{"formula": "Ti3MoNi2", "sg": "P4/mmm", "case": "neutral Ti-on-Ni antisite, 24-atom cell", "xc": "r2SCAN", "density of states N(E) averaged over approximately E_F ± 0.4 eV [states/eV per atom]": 1.057}
{"formula": "Nb5Se4", "sg": "I4/m", "case": "Br substituting for Se, 1 in 12", "xc": "LDA", "density of states N(E) averaged over approximately E_F ± 0.4 eV [states/eV per atom]": 0.596}
{"formula": "CoAl3", "sg": "Cmcm", "xc": "HSE06", "density of states N(E) averaged over approximately E_F ± 0.4 eV [states/eV per atom]": 0.212}
{"formula": "TaNb3Co6Cu2", "sg": "Cm", "case": "neutral O_{i}, 36 atoms per supercell", "xc": "r2SCAN", "density of states N(E) averaged over approximately E_F ± 0.4 eV [states/eV per atom]": 1.059}
{"formula": "Ag2CuSbS4", "sg": "I-42m", "case": "Te_{S}, 1-in-16 replacement", "xc": "r2SCAN", "density of states N(E) averaged over approximately E_F ± 0.4 eV [states/eV per atom]": 0.162}
{"formula": "hexagonal WC", "sg": "P-6m2", "case": "Se substituting for C, 1 in 18", "xc": "HSE06", "density of states N(E) averaged over approximately E_F ± 0.4 eV [states/eV per atom]": 0.090}
{"formula": "D022 TaAl3", "case": "Zr_{Ta}, Zr doping level: 20%", "xc": "HSE06", "density of states N(E) averaged over approximately E_F ± 0.4 eV [states/eV per atom]": 0.176}
{"formula": "Ir10CoAu", "sg": "C2/m", "xc": "WC", "density of states N(E) averaged over approximately E_F ± 0.4 eV [states/eV per atom]": 1.222}
{"formula": "2H-TaSe2", "sg": "P63/mmc", "xc": "mBEEF", "density of states N(E) averaged over approximately E_F ± 0.4 eV [states/eV per atom]": 0.638}
{"formula": "Ti3ZnN2", "sg": "P63/mmc", "xc": "HSE12s", "density of states N(E) averaged over approximately E_F ± 0.4 eV [states/eV per atom]": 0.383}
{"formula": "La4Sn2O", "sg": "P21/m", "case": "neutral La vacancy (14-fold site), 28-atom cell", "xc": "r2SCAN", "density of states N(E) averaged over approximately E_F ± 0.4 eV [states/eV per atom]": 0.667}
{"formula": "Sc2Pt4AlGe", "sg": "Amm2", "xc": "rev-vdW-DF2", "density of states N(E) averaged over approximately E_F ± 0.4 eV [states/eV per atom]": 0.323}
{"formula": "6H-BaRuO3", "sg": "P63/mmc", "case": "Y_{Ba} (site 1 of 2), 1-in-6 replacement", "xc": "r2SCAN", "density of states N(E) averaged over approximately E_F ± 0.4 eV [states/eV per atom]": 0.606}
{"formula": "Mo6TlS8", "sg": "R-3", "xc": "v2-sregTM", "density of states N(E) averaged over approximately E_F ± 0.4 eV [states/eV per atom]": 0.616}
{"formula": "YbCu4Cd", "sg": "F-43m", "xc": "PBEsol+SOC", "remark": "doubtful", "density of states N(E) averaged over approximately E_F ± 0.4 eV [states/eV per atom]": 1.752}
{"formula": "TiPdAl", "sg": "P63/mmc", "case": "neutral Ti_{Pd}, 36 atoms per supercell", "xc": "HISS", "density of states N(E) averaged over approximately E_F ± 0.4 eV [states/eV per atom]": 0.454}
{"formula": "Cu2GeSe3", "sg": "P31m", "case": "Si_{Ge}, 1-in-6 replacement", "xc": "vdW-DF", "density of states N(E) averaged over approximately E_F ± 0.4 eV [states/eV per atom]": 0.439}
{"formula": "RhPd7", "sg": "Fm-3m", "case": "neutral B_{i}, 32 atoms per supercell", "xc": "HSE03", "density of states N(E) averaged over approximately E_F ± 0.4 eV [states/eV per atom]": 1.182}
{"formula": "Sn3GeSi10", "sg": "Cm", "case": "neutral Ge-on-Si antisite (site 2 of 10), 42-atom cell", "xc": "r2SCAN", "density of states N(E) averaged over approximately E_F ± 0.4 eV [states/eV per atom]": 0.084}
{"formula": "Ti6Al2N", "sg": "Fm-3m", "case": "Zr_{Ti}, 1-in-24 replacement", "xc": "PBEsol", "density of states N(E) averaged over approximately E_F ± 0.4 eV [states/eV per atom]": 1.033}
{"formula": "SrNi2Zn3", "sg": "P6/mmm", "case": "Fe substituting for Ni, 1 in 12", "xc": "r2SCAN+rVV10", "density of states N(E) averaged over approximately E_F ± 0.4 eV [states/eV per atom]": 0.492, "spin polarization near the Fermi level [%]": -2.98, "total spin magnetic moment of the cell [μ_B]": 2.238, "largest atomic spin magnetic moment [μ_B]": 2.871}
{"formula": "CaYSe2", "sg": "P4/mmm", "case": "Na_{Ca}, 1-in-8 replacement", "xc": "r2SCAN", "density of states N(E) averaged over approximately E_F ± 0.4 eV [states/eV per atom]": 0.274}
{"formula": "FeCo6P4", "sg": "P-6m2", "xc": "r2SCAN", "remark": "not the ground state; doubtful: the run may have ended in a false, metastable or unconverged electronic or spin state", "density of states N(E) averaged over approximately E_F ± 0.4 eV [states/eV per atom]": 0.566, "spin polarization near the Fermi level [%]": -37.00, "largest atomic spin magnetic moment [μ_B]": 3.092}
{"formula": "MgMoF6", "sg": "R-3", "case": "neutral Mg_{Mo}, 32 atoms per supercell", "xc": "r2SCAN", "remark": "doubtful: it relaxed to a cell whose proportions differ from the given one's by over 8%", "density of states N(E) averaged over approximately E_F ± 0.4 eV [states/eV per atom]": 0.188, "spin polarization near the Fermi level [%]": 99.98, "total spin magnetic moment of the cell [μ_B]": 4, "largest atomic spin magnetic moment [μ_B]": 0.829}